| formula | symmetry | method | cohesive energy correction ΔE$_{coh}$ from AFQMC [eV atom⁻¹] |
|---|---|---|---|
| LiCa2CuSeS2 | R3m | AFQMC on cohesion (against r²SCAN) | -0.06 |